We ran r2SCAN with independent particles and HSE06's gap on CuPN2 [I-42d] and found that its Abbe's number is 28.6, its spread in the absorption edge across light polarizations is 0.40 eV, its electronic contribution to the relative permittivity at the independent-particle level is 5.29, its photovoltaic efficiency limit for an absorber thickness of 500 nm is 0.1 % and its α at λ = 589 nm is 0.00 per μm.
When Ga2O3 (R-3c) is measured, the electronic permittivity is 3.69 (α, corundum). We ran r2SCAN with independent particles and HSE06's gap on corundum-type Ga2O3 and found that its Abbe's number is 48.8, its spread in the absorption edge across light polarizations is 0.05 eV, its electronic contribution to the relative permittivity at the independent-particle level is 3.68, its photovoltaic efficiency limit for an absorber thickness of 500 nm is 0.0 % and its α at λ = 589 nm is 0.00 per μm.
When Ga4Al2O9 [P-3c1] is calculated with r2SCAN with independent particles and HSE06's gap, the Abbe's number is 61.0, the spread in the absorption edge across light polarizations is 0.06 eV, the electronic contribution to the relative permittivity at the independent-particle level is 3.41, the photovoltaic efficiency limit for an absorber thickness of 500 nm is 0.0 % and the α at λ = 589 nm is 0.00 per μm.
As measured, SnO2 (P42/mnm) has an electronic permittivity of 4 (rutile). When rutile SnO2 [P42/mnm] is calculated with r2SCAN with independent particles and HSE06's gap, the Abbe's number is 32.4, the spread in the absorption edge across light polarizations is 0.66 eV, the electronic contribution to the relative permittivity at the independent-particle level is 3.72, the photovoltaic efficiency limit for an absorber thickness of 500 nm is 0.5 % and the α at λ = 589 nm is 0.00 per μm.